Computed values

## NbMo2Ge2 (space group P4/mbm, no. 127)
LDA results
remark: doubtful
DOS near EF (about ±0.2 eV): 0.867 states/eV per atom

## Ti2InC (space group R-3m, no. 166)
PET-OMat-S (machine-learned potential) results
formation energy per atom: -0.70 eV/atom

## Ag9Cu3Sn4 (space group Pm)
SevenNet-0 (machine-learned potential) results
remark: without LO-TO splitting
top zone-centre optical mode: 155 cm-1

## CsRbCdNiF6 (space group F-43m), spins alternating (111) planes
MS0 results
magnetization M: 0.00 Bohr magnetons per atom

## AgRuF6 (space group P-31c, no. 163), under an applied pressure of 10 GPa
HSE results
magnetization M: 0.38 Bohr magnetons per atom

## GaMn4Si3 (space group R3, no. 146)
r²SCAN results
magnetization M: 1.15 Bohr magnetons per atom

## Pd3Se2 (space group Cmcm, no. 63), constrained to the Ni3Se2 lattice
PBEsol+DMFT results
highest long-lived on-site d-electron moment in the paramagnetic (PM) phase: 0.030 Bohr magnetons
max. d-shell μ_inst: 0.792 Bohr magnetons
quasi-particle mass in units of the bare band mass: 1.042

## Ba2In3GaO8 (space group P3)
GGA-PBEsol results
remark: without LO-TO splitting
top zone-centre optical mode: 833 cm-1

## GaYI2Cl2 (space group P-1, no. 2)
rVV10 results
hole effective mass (harmonic mean over directions): 0.721 mₑ

## Lu2Ba2O5 (space group Ima2, no. 46), (100) in-plane biaxial strain of +1.5%
TPSSh results
calculated Eg (direct): 3.516 eV

## HfZr3CN3 (space group P4/mmm, no. 123)
vdW-DF2 results
DOS near EF (about ±0.2 eV): 0.330 states/eV per atom

## Pb2SrTe3 (space group P-3m1, no. 164)
HSE12 results
remark: without LO-TO splitting
top zone-centre optical mode: 139 cm-1

## In3Au4Sb (space group P2/c, no. 13)
r²SCAN results
ρ: 11.76 g/cm^3
⟨dNN⟩: 2.801 angstrom
unit cell dimension a: 6.783 angstrom
lattice parameter b: 8.617 angstrom
c-axis length: 6.734 angstrom
conventional unit cell angle β: 115.9 degrees

## HgSnPb2Se4 (space group P2/m, no. 10)
r²SCAN results
calculated VBM–CBM gap: 0.00 eV

## Pd3Si4 (space group C2/m, no. 12), (001) in-plane biaxial strain of +1%
N12 results
DOS near EF (about ±0.2 eV): 0.348 states/eV per atom

## SnGe3Si6 (space group Imm2, no. 44)
HSE results
unit cell dimension a: 3.960 angstrom
lattice parameter b: 3.960 angstrom
c-axis length: 28.10 angstrom
ρ: 3.807 g/cm^3
⟨dNN⟩: 2.407 angstrom
shortest Ge–neighbor distance in the first coordination shell: 2.401 angstrom